Computed values

I-42d CdSnP2(100) on P-4m2 InGaP2(001) [zincblende (100)], fit 4 by r²SCAN+rVV10 with HSE06 band edges (remark: not checked against measurements) -> valence band offset (CdSnP2 relative to InGaP2) 0.01 eV, conduction band offset (CdSnP2 relative to InGaP2) -0.57 eV
rhombohedral InGaZnO4(11-20)/tetragonal Pb2ZrTiO6(110) [perovskite (100)] interface by r²SCAN+rVV10 with HSE06 band edges -> valence band offset (InGaZnO4 relative to Pb2ZrTiO6) -0.69 eV
orthorhombic Si2CN4(100)/cubic Rb2TeCl6(100) interface by r²SCAN+rVV10 with HSE06 band edges -> valence band offset (Si2CN4 relative to Rb2TeCl6) 0.74 eV, conduction band offset (Si2CN4 relative to Rb2TeCl6) 3.43 eV
cubic Ar(111)/InSe(0001) [P6_3/mmc] interface by r²SCAN+rVV10 with HSE06 band edges -> valence band offset (Ar relative to InSe) -5.26 eV, conduction band offset (Ar relative to InSe) 4.03 eV
orthorhombic GeF2(011)/cubic Xe(110) interface by r²SCAN+rVV10 with HSE06 band edges -> valence band offset (GeF2 relative to Xe) 0.61 eV, conduction band offset (GeF2 relative to Xe) -1.21 eV
cubic InP(110)/cubic CdSe(110) interface, fit 2 by r²SCAN+rVV10 with HSE06 band edges (remark: this method missed its lab check) -> valence band offset (InP relative to CdSe) 0.43 eV, conduction band offset (InP relative to CdSe) 0.42 eV
F-43m AlP(110) on P-4m2 Si3Ge(112) [diamond structure (110)] by HSE06 (remark: not checked against measurements) -> valence band offset (AlP relative to Si3Ge) -1.33 eV, conduction band offset (AlP relative to Si3Ge) 0.09 eV
I4/mmm Bi2O2Se(101) on I4/mmm SnF4(001) by r²SCAN+rVV10 with HSE06 band edges -> valence band offset (Bi2O2Se relative to SnF4) 5.20 eV
tetragonal CdZnTe2(112) [zincblende (110)]/cubic Gd2O3(110) interface by r²SCAN+rVV10 with HSE06 band edges (remark: 4f levels left out) -> valence band offset (CdZnTe2 relative to Gd2O3) 2.16 eV, conduction band offset (CdZnTe2 relative to Gd2O3) -1.70 eV
I-42m Ag2ZnSnS4(001) on I4/mmm BaO2(001) by r²SCAN+rVV10 with HSE06 band edges -> valence band offset (Ag2ZnSnS4 relative to BaO2) 0.73 eV, conduction band offset (Ag2ZnSnS4 relative to BaO2) -1.80 eV
chalcopyrite CuInTe2(110)/chalcopyrite AgAlTe2(110) interface, fit 3 by r²SCAN+rVV10 with dielectric-dependent hybrid r²SCAN band edges (remark: this method missed its lab check) -> valence band offset (CuInTe2 relative to AgAlTe2) 0.65 eV, conduction band offset (CuInTe2 relative to AgAlTe2) -0.86 eV
cubic Rb3AuO(110)/orthorhombic Sr2Ta2O7(010) interface by r²SCAN+rVV10 with HSE06 band edges -> valence band offset (Rb3AuO relative to Sr2Ta2O7) 3.37 eV, conduction band offset (Rb3AuO relative to Sr2Ta2O7) -0.01 eV
tetragonal AlInAs2(100) [zincblende (110)]/tetragonal MgF2(110) interface by r²SCAN+rVV10 with HSE06 band edges -> valence band offset (AlInAs2 relative to MgF2) 6.23 eV, conduction band offset (AlInAs2 relative to MgF2) -2.01 eV
cubic InSb(110)/tetragonal AlGaAs2(112) [zincblende (110)] interface by r²SCAN+rVV10 with HSE06 band edges -> valence band offset (InSb relative to AlGaAs2) 0.59 eV, conduction band offset (InSb relative to AlGaAs2) -1.07 eV
P63/mmc CuScO2(10-10) on I-42d CuPN2(110) by r²SCAN+rVV10 with HSE06 band edges -> valence band offset (CuScO2 relative to CuPN2) -0.16 eV, conduction band offset (CuScO2 relative to CuPN2) 0.20 eV
tetragonal CuGaSe2(103)/orthorhombic Sr3Sn2O7(001) interface by r²SCAN+rVV10 with HSE06 band edges -> valence band offset (CuGaSe2 relative to Sr3Sn2O7) 2.57 eV, conduction band offset (CuGaSe2 relative to Sr3Sn2O7) -0.20 eV
I-42d CdSnAs2(100) on F-43m ZnTe(100), fit 2 by r²SCAN+rVV10 with dielectric-dependent hybrid r²SCAN band edges (remark: not checked against measurements) -> valence band offset (CdSnAs2 relative to ZnTe) 0.61 eV, conduction band offset (CdSnAs2 relative to ZnTe) -1.50 eV
cubic SrTiO3(100)/trigonal La2O3(0001) interface by r²SCAN+rVV10 with HSE06 band edges -> valence band offset (SrTiO3 relative to La2O3) -0.28 eV, conduction band offset (SrTiO3 relative to La2O3) -2.22 eV
wurtz-stannite Cu2HgSiSe4(110)/hexagonal ZnO(10-10) interface by r²SCAN+rVV10 with HSE06 band edges -> valence band offset (Cu2HgSiSe4 relative to ZnO) 1.88 eV, conduction band offset (Cu2HgSiSe4 relative to ZnO) 0.40 eV
hexagonal CdS(10-10)/tetragonal Ba3In2O6(001) interface by r²SCAN+rVV10 with HSE06 band edges -> valence band offset (CdS relative to Ba3In2O6) 0.21 eV, conduction band offset (CdS relative to Ba3In2O6) 0.29 eV
cubic GeTe(100)/tetragonal CaO2(001) interface by r²SCAN+rVV10 with HSE06 band edges -> valence band offset (GeTe relative to CaO2) 2.49 eV, conduction band offset (GeTe relative to CaO2) -2.34 eV
monoclinic InTaO4(11-1)/rhombohedral Ba3Nb2O8(01-12) interface by r²SCAN+rVV10 with HSE06 band edges -> valence band offset (InTaO4 relative to Ba3Nb2O8) -0.28 eV, conduction band offset (InTaO4 relative to Ba3Nb2O8) -1.11 eV
Pbcn CaNb2O6(010) on R-3c Al2O3(01-12) by r²SCAN+rVV10 with HSE06 band edges -> valence band offset (CaNb2O6 relative to Al2O3) -0.60 eV, conduction band offset (CaNb2O6 relative to Al2O3) -3.51 eV
monoclinic As2Se3(010)/hexagonal WSe2(0001) interface by r²SCAN+rVV10 with HSE06 band edges -> valence band offset (As2Se3 relative to WSe2) -0.48 eV, conduction band offset (As2Se3 relative to WSe2) 0.07 eV